DFT results

r²SCAN+U run on MnCO3 (space group P2/c) finished: bulk modulus = 108 GPa; vs measured: MnCO3 (rhodochrosite, R-3c): bulk modulus 114 GPa (300 K)